DFT results

According to r2SCAN, monoclinic Sr2AgAuBi2 in Cm, no. 8 has a DOS within ~0.4 eV of EF of 0.060 states/eV per atom and a mixing enthalpy with respect to P63mc SrAuBi and P63mc SrAgBi of 3.139 meV atom⁻¹.
At the PBEsol level, tetragonal InAsO4 (indium(III) arsenate) in I4_1/a, no. 88 shows a lowest Γ-point phonon frequency excluding acoustic modes (imaginary reported as negative) of 119.9 cm^-1, an orientationally averaged electronic relative permittivity εr,∞ of 4.763 and a directionally averaged long-wavelength refractive index of 2.182.
At the PBEsol level, tetragonal LaYH4 in P4/nmm, no. 129 ((2+2) SL) shows a mean atomic volume of 12.9 Å³ per atom.
According to SevenNet-0 (machine-learned potential), trigonal ZrTi3N2S2 in P3m1, no. 156 has a heat of formation of -1.58 eV/atom.
According to RPA@r2SCAN, tetragonal Ta2CoRu5 in I4/mmm, no. 139 has a mixing enthalpy with respect to Pm-3m TaCo3 and Pm-3m TaRu3 of 13.74 meV atom⁻¹.
At the LDA level, orthorhombic Ba2TaNO3 in Cmcm, no. 63 (remark: doubtful) shows a directionally averaged hole effective mass (harmonic mean) of 0.437 m0.
At the r2SCAN-L level, Cu4Ag4Ge in I4/mmm (remark: doubtful: it includes the strain energy of another functional's geometry) shows a mixing enthalpy with respect to I4/mmm Cu8Ge and I4/mmm Ag8Ge of 107.4 meV atom⁻¹.
According to AM05, monoclinic MnNiP4 in P2/m, no. 10 (remark: doubtful: it includes the strain energy of another functional's geometry) has a heat of formation of -0.57 eV/atom.